strontium oxide (P6₃/mmc), started as P63/mmc / N12 / total energy with respect to the NaCl-type structure: 52.82 meV atom⁻¹